formula  case  functional  remark  result
bare tungsten(110)  reaction Mo(PhEt)2 → C16H19Mo* + H* (by C-H scission; Mo(PhEt)2 = bis(ethylbenzene)molybdenum), A = 1.13 nm², P = 10 Pa  transition-state theory on r²SCAN+rVV10  this method missed its lab check on sticking probabilities; a lower, reacted state exists; a structure isn't fully relaxed; assumes that the H is carried off; crowded by its periodic images; the adsorbed molecule has a nearly broken bond  log10 of the net rate per site in s⁻¹ at 150 °C, for this reaction in the absence of competing ones 3.9; log10 of the net rate per site in s⁻¹ at 250 °C, for this reaction in the absence of competing ones 4.1; log10 of the net rate per site in s⁻¹ at 350 °C, for this reaction in the absence of competing ones 4.1; log10 of the net rate per site in s⁻¹ at 450 °C, for this reaction in the absence of competing ones 4.0
bare Ru(0001)  reaction HfCp(NMe2)3 → Hf(C5H5)(NMe2)2* + NMe2* (HfCp(NMe2)3 = (cyclopentadienyl)tris(dimethylamido)hafnium) at a full inhibitor layer of butanoic acid (bound by nPrCOOH → C4H7O2* + ½ H2; 6.3 per nm²), less one molecule per cell,, 1.57 nm² cell, gas at 10 Pa  transition-state theory on rev-vdW-DF2//r²SCAN+rVV10  not checked against measurements; from a constrained structure, not a true saddle; the final products' energy is unknown; with estimated vibrations  log10 of the net rate per site in s⁻¹ at 150 °C, for this reaction in the absence of competing ones -74.2; log10 of the net rate per site in s⁻¹ at 250 °C, for this reaction in the absence of competing ones -61.4; log10 of the net rate per site in s⁻¹ at 350 °C, for this reaction in the absence of competing ones -52.6
amorphous HfO₂ with 6.7×10¹⁴ OH/cm²  reaction O-H* + Hf(MeCp)2Me(OMe) → O-Hf(MeCp)2(OMe)* + CH4 (Hf(MeCp)2Me(OMe) = methoxo(methyl)bis(methylcyclopentadienyl)hafnium) at a full inhibitor layer of bis(dimethylamino)dimethylsilane (bound by SiMe2(NMe2)2 + H* → SiC4H12N* + C2H7N; 1.7 per nm²), A = 1.19 nm², P = 10 Pa  transition-state theory on r²SCAN+rVV10  not checked against measurements; a surface atom is drawn up, over an unknown barrier; an unconfirmed saddle; one patch of a glass that a learned potential made; the separated products may be too high; with estimated vibrations  log10 of the net rate per site in s⁻¹ at 150 °C, for this reaction in the absence of competing ones -22.1; log10 of the net rate per site in s⁻¹ at 250 °C, for this reaction in the absence of competing ones -18.8; log10 of the net rate per site in s⁻¹ at 350 °C, for this reaction in the absence of competing ones -16.5
pristine (100) surface of TiN  reaction Ru(PhEt)(Et-chd) → Ru(PhEt)* + Et-chd* (Ru(PhEt)(Et-chd) = (1-ethyl-1,4-cyclohexadiene)(ethylbenzene)ruthenium) at a full inhibitor layer of acetylacetone (enol) (bound by Hacac → C5H7O2* + ½ H2; 3.4 per nm²), A = 1.78 nm², P = 10 Pa  transition-state theory on rev-vdW-DF2//r²SCAN+rVV10  not checked against measurements; a surface atom is drawn up, over an unknown barrier; from a constrained structure, not a true saddle; its electronic state is in doubt; the final products' energy is unknown; with estimated vibrations  log10 of the net rate per site in s⁻¹ at 150 °C, for this reaction in the absence of competing ones -79.5; log10 of the net rate per site in s⁻¹ at 250 °C, for this reaction in the absence of competing ones -64.6; log10 of the net rate per site in s⁻¹ at 350 °C, for this reaction in the absence of competing ones -54.4